Within LC-ωPBE-D3(BJ)/SMD//B3LYP-D4, the H$_{3}$PO$_{4}$-induced splitting of the Si–N bond in a water-solvated silicon nitride cluster (Si(NH$_{2}$)$_{2}$F-NHSiH$_{3}$) (1 further explicit water, etchant at 1 mol/L, an alternative to the lowest path found, associative path) (remark: this method missed its lab check; ωB97M-V's Si-N barriers are far below those from measured etch rates) is found to have a Gibbs energy barrier at 25 °C (largest rise from the reactants or any minimum reached first) of 43.3 kJ/mol.
acidic Ti–N hydrolysis of Ti(OH)$_{3}$-NHTi(OH)$_{3}$ (oxidized Ti nitride surface cluster) with H$_{3}$O⁺(aq) (extra explicit H2O: 3, etchant: 1 mol/L, reaction type: hydrolysis) was studied in ωB97M-V/C-PCM//B3LYP-D4 (remark: this method missed its lab check; the metal has fewer neighbors than in many solids, so may react far more easily than its film; the metal may hold too few waters; ωB97M-V's barriers on metals are below measured ones; forms with a further bridge, which can be much lower, were left out), where its Gibbs energy barrier at 25 °C (largest rise from the reactants or any minimum reached first) equals 28.8 kJ/mol and its log10 of the Eyring rate per bond in s⁻¹ (25 °C, 1 mol/L of etchant) equals 7.7.
Within LC-ωPBE-D3(BJ)/SMD//B3LYP-D4, the aqueous cleavage of the Si-N bond of SiF3-NHSiH3 (a cluster model of silicon nitride) by water (helped by ethylenediamine) (3 further explicit waters, etchant at 1 mol/L, associative path) (remark: this method missed its lab check; another path, with a much lower barrier, may be taken instead; ωB97M-V's Si-N barriers are far below those from measured etch rates) is found to have a Gibbs energy barrier at 25 °C (largest rise from the reactants or any minimum reached first) of 47.0 kJ/mol and a log10 of the Eyring rate per bond in s⁻¹ (25 °C, 1 mol/L of etchant) of 4.6.
Within ωB97M-V/SMD//B3LYP-D4, the aqueous cleavage of the B-N bond of B(OH)2-NHBH2 (a cluster model of boron nitride) by HF with H3O⁺ (associative reaction path, 1 M etchant as a preformed complex, 3 added explicit waters) (remark: this method missed its lab check) is found to have a Gibbs energy barrier at 25 °C (largest rise from the reactants or any minimum reached first) of 59.5 kJ/mol and a log10 of the Eyring rate per bond in s⁻¹ (25 °C, 1 mol/L of preassociated etchant) of 2.4.
Within PBE0-D3(BJ)/SMD//B3LYP-D4, Si(SiH$_{3}$)(SnH$_{3}$)(OH)-H + HF (Si-H cleavage in water, SiGeSn cluster model) (plus 3 explicit H2O, etchant conc. 1 M, proceeding associatively) (remark: this method missed its lab check) is found to have a Gibbs energy barrier at 25 °C (largest rise from the reactants or any minimum reached first) of 60.5 kJ/mol and a log10 of the Eyring rate per bond in s⁻¹ (25 °C, 1 mol/L of etchant) of 2.2.
the aqueous cleavage of the Ti-N bond of Ti(OH)3-NH2 (a cluster model of the oxidised surface of a nitride of Ti) by H2O2 (keeping its O-O bond) (3 further explicit waters, etchant at 1 mol/L, a path on which the metal first binds the new group) was studied in ωB97M-V/C-PCM//B3LYP-D4 (remark: this method missed its lab check; the metal has fewer neighbors than in many solids, so may react far more easily than its film; the metal may hold too few waters; ωB97M-V's barriers on metals are below measured ones), where its Gibbs energy barrier at 25 °C (largest rise from the reactants or any minimum reached first) equals 60.1 kJ/mol and its log10 of the Eyring rate per bond in s⁻¹ (25 °C, 1 mol/L of etchant) equals 2.3.
the aqueous cleavage of the Si-Si bond of SiH3-SiH3 (a cluster model of silicon) by HO2⁻ (keeping its O-O bond) (plus 3 explicit H2O, etchant conc. 1 M, proceeding associatively) was studied in DLPNO-CCSD(T)/CBS//B3LYP-D4 plus ωB97M-V/SMD solvation (remark: this method missed its lab check), where its Gibbs energy barrier at 25 °C (largest rise from the reactants or any minimum reached first) equals 68.2 kJ/mol and its log10 of the Eyring rate per bond in s⁻¹ (25 °C, 1 mol/L of etchant) equals 0.8.
Within LC-ωPBE-D3(BJ)/SMD//B3LYP-D4, the cleavage of the Si–Si bond in the Si cluster model Si(OH)$_{3}$-SiH$_{3}$ by aqueous OH⁻ (plus 6 explicit H2O, etchant conc. 1 M, proceeding associatively) (remark: this method missed its lab check) is found to have a Gibbs energy barrier at 25 °C (largest rise from the reactants or any minimum reached first) of 57.8 kJ/mol and a log10 of the Eyring rate per bond in s⁻¹ (25 °C, 1 mol/L of etchant) of 2.7.
the aqueous cleavage of the Si-Si bond of Si(SiH3)F2-SiH3 (a cluster model of silicon) by HF (no further explicit waters, etchant at 1 mol/L, direct path with no adduct) was studied in ωB97M-V/C-PCM//B3LYP-D4 (remark: this method missed its lab check), where its Gibbs energy barrier at 25 °C (largest rise from the reactants or any minimum reached first) equals 166.2 kJ/mol and its log10 of the Eyring rate per bond in s⁻¹ (25 °C, 1 mol/L of etchant) equals -16.3.
Within DLPNO-CCSD(T)/CBS//B3LYP-D4 plus ωB97M-V/SMD solvation, Si-Ge bond breaking by HF$_{2}$⁻(aq) in SiGe modeled as a SiH(OH)$_{2}$-GeH$_{3}$ cluster (plus 3 explicit H2O, etchant conc. 1 M, proceeding associatively) (remark: this method missed its lab check; ωB97M-V's barriers for Ge and SiGe are far above those from measured etch rates) is found to have a Gibbs energy barrier at 25 °C (largest rise from the reactants or any minimum reached first) of 53.5 kJ/mol and a log10 of the Eyring rate per bond in s⁻¹ (25 °C, 1 mol/L of etchant) of 3.4.
the cleavage of the Si–Si bond in the Si cluster model Si(SiH$_{3}$)$_{3}$-SiH$_{3}$ by aqueous OH⁻ (3 extra explicit H2O, [etchant] = 1 M, direct route, no adduct) was studied in ωB97M-V/SMD//B3LYP-D4 (remark: this method missed its lab check), where its Gibbs energy barrier at 25 °C (largest rise from the reactants or any minimum reached first) equals 65.4 kJ/mol, its log10 of the Eyring rate per bond in s⁻¹ (25 °C, 1 mol/L of etchant) equals 1.3 and its log10 of the second-order Eyring rate constant per bond in L mol⁻¹ s⁻¹ (25 °C, dilute limit) equals 1.3.
Si–N bond cleavage by aqueous HF$_{2}$⁻ in the silicon nitride cluster model Si(NH$_{2}$)$_{2}$F-NHSiH$_{3}$ (2 additional explicit water molecules, 1 M etchant, associative mechanism, second alternative to the lowest pathway found) was studied in r2SCAN-D4/SMD//B3LYP-D4 (remark: this method missed its lab check; ωB97M-V's Si-N barriers are far below those from measured etch rates), where its Gibbs energy barrier at 25 °C (largest rise from the reactants or any minimum reached first) equals 56.9 kJ/mol.
Within r2SCAN-D4/SMD//B3LYP-D4, Ge-Si bond breaking by HF$_{2}$⁻(aq) in SiGe modeled as a Ge(SiH$_{3}$)(OH)$_{2}$-SiH$_{3}$ cluster (4 additional explicit water molecules, 1 M etchant, associative pathway, not the lowest path found) (remark: this method missed its lab check; ωB97M-V's barriers for Ge and SiGe are far above those from measured etch rates) is found to have a Gibbs energy barrier at 25 °C (largest rise from the reactants or any minimum reached first) of 130.5 kJ/mol.
Within LC-ωPBE-D3(BJ)/SMD//B3LYP-D4, Si–N bond cleavage by F⁻ in the silicon nitride cluster model Si(NH$_{2}$)$_{2}$F-NHSiH$_{3}$ in aqueous solution (6 additional explicit water molecules, 1 M etchant, associative pathway, not the lowest path found) (remark: this method missed its lab check; ωB97M-V's Si-N barriers are far below those from measured etch rates) is found to have a Gibbs energy barrier at 25 °C (largest rise from the reactants or any minimum reached first) of 65.3 kJ/mol.
the H$_{3}$PO$_{4}$-aided breaking of the Si-Si bond by H2O under aqueous conditions in silicon modeled as the cluster SiH(SiH$_{3}$)(OH)-SiH$_{3}$ (plus 3 explicit H2O, etchant conc. 1 M, proceeding associatively) was studied in ωB97M-V/SMD//B3LYP-D4 (remark: this method missed its lab check), where its Gibbs energy barrier at 25 °C (largest rise from the reactants or any minimum reached first) equals 105.7 kJ/mol, its log10 of the Eyring rate per bond in s⁻¹ (25 °C, 1 mol/L of etchant) equals -5.7 and its log10 of the second-order Eyring rate constant per bond in L mol⁻¹ s⁻¹ (25 °C, dilute limit) equals -5.7.
the aqueous cleavage of the Si-O bond of Si(OH)3-OAs(OH)2 (a cluster model of arsenic-doped oxide) by acid hydrolysis with H3O⁺ (plus 3 explicit H2O, etchant conc. 1 M, proceeding associatively) was studied in PBE0-D3(BJ)/SMD//B3LYP-D4 (remark: this method missed its lab check; probably too high, as the hydronium must stay beside the bond), where its Gibbs energy barrier at 25 °C (largest rise from the reactants or any minimum reached first) equals 75.5 kJ/mol and its log10 of the Eyring rate per bond in s⁻¹ (25 °C, 1 mol/L of etchant) equals -0.4.